First-principles data

gaseous Rh(CO)3, name: tricarbonylrhodium | ωB97X-D3(BJ) | length of the shortest bond between central Rh and ligand C: 1.888 Å | maximum Rh–C distance (central atom to ligand): 1.954 Å | θ_min(C–Rh–C): 98 degrees | maximum C-Rh-C angle: 165 degrees
gaseous Rh(C5Me5)(C2H4)⁺, doublet, cation of: (ethylene)(pentamethylcyclopentadienyl)rhodium | ωB97X-D3(BJ) | length of the shortest bond between central Rh and ligand C: 2.130 Å | maximum Rh–C distance (central atom to ligand): 2.229 Å | C2H4-Rh-C5Me5 angle: 138 degrees
gaseous Rh(MeCp)(C2H4)⁻, doublet, anion of: (ethylene)(methylcyclopentadienyl)rhodium | ωB97X-D3(BJ) | length of the shortest bond between central Rh and ligand C: 2.068 Å | maximum Rh–C distance (central atom to ligand): 2.325 Å | C2H4-Rh-MeCp angle: 160 degrees
gaseous Rh(MeCp)(cod), name: (1,5-cyclooctadiene)(methylcyclopentadienyl)rhodium | ωB97X-D3(BJ) | length of the shortest bond between central Rh and ligand C: 2.092 Å | maximum Rh–C distance (central atom to ligand): 2.277 Å | MeCp-Rh-cod angle: 180 degrees
gaseous Rh(allyl)(CO)2⁻, doublet, anion of: (allyl)dicarbonylrhodium | ωB97X-D3(BJ) | length of the shortest bond between central Rh and ligand C: 1.873 Å | maximum Rh–C distance (central atom to ligand): 2.275 Å | C–Rh–C angle: 100 degrees | smallest C-Rh-allyl angle: 127 degrees | largest C-Rh-allyl angle: 133 degrees
gaseous RhCp(CO)(PF3)⁺, doublet, cation of: carbonyl(cyclopentadienyl)(trifluorophosphine)rhodium | ωB97X-D3(BJ) | length of the shortest bond between central Rh and ligand C: 1.952 Å | maximum Rh–C distance (central atom to ligand): 2.254 Å | Rh-P internuclear distance: 2.226 Å | C–Rh–Ct angle (Ct = cyclopentadienyl centroid): 130 degrees | angle between the Rh–C and Rh–P bonds: 96 degrees | angle subtended at Rh by the cyclopentadienyl ring centre and the P atom: 128 degrees
gaseous RhCp(NCMe)⁺, doublet, cation of: (acetonitrile)(cyclopentadienyl)rhodium | ωB97X-D3(BJ) | length of the shortest bond between central Rh and ligand C: 2.139 Å | maximum Rh–C distance (central atom to ligand): 2.228 Å | Rh-N internuclear distance: 2.047 Å | angle subtended at Rh by the cyclopentadienyl ring centre and the N atom: 137 degrees
gaseous Rh(EtCp)(cod)⁺, doublet, cation of: (1,5-cyclooctadiene)(ethylcyclopentadienyl)rhodium | ωB97X-D3(BJ) | length of the shortest bond between central Rh and ligand C: 2.169 Å | maximum Rh–C distance (central atom to ligand): 2.246 Å | EtCp-Rh-cod angle: 164 degrees
gaseous RhCp(NMe3)⁺, doublet, cation of: (cyclopentadienyl)(trimethylamine)rhodium | ωB97X-D3(BJ) | length of the shortest bond between central Rh and ligand C: 2.137 Å | maximum Rh–C distance (central atom to ligand): 2.239 Å | Rh-N internuclear distance: 2.103 Å | angle subtended at Rh by the cyclopentadienyl ring centre and the N atom: 139 degrees